[r²SCAN+rVV10//rev-vdW-DF2] cyclo[CCH(O)CH2CH2CHCH](ads) + O(ads) → cyclo[CCH(O)CH2CHCHCH](ads) + OH(ads) on Ru(10-11) (remark: not checked against measurements): ΔrE for separately adsorbed species = 0.10 eV
[rev-vdW-DF2] Mo(110) surface reaction cyclo[CH2CH2CH2CHCHCH]* → 1,3-cyclohexadiene* + H*, chd: 1,3-cyclohexadiene (remark: not checked against measurements): ΔrE for separately adsorbed species = -0.47 eV
[r²SCAN+rVV10] silanol-terminated alpha-cristobalite SiO2 (101) surface, 4.9 OH nm⁻², all single silanols, etch step F2(g) → F (near the surface, with no covalent bond to it) + F (on the site's own Si), with none of the surface's bonds parted, where F isn't free, but shares its unpaired electron with O, 2.1 Å away (the first reaction of F2 near the Si-O back bond of (*O)3SiF), cell area 1.63 nm² (remark: not checked against measurements; its electronic state is in doubt): reaction energy referenced to the separated reactants = 0.36 eV